Pb3SeTe2 (Immm), +2% biaxial strain in the (001) plane by LDA -> calculated band gap 0.33 eV
Sb3Se2 (R-3m) by r2SCAN+SOC -> calculated band gap 0.00 eV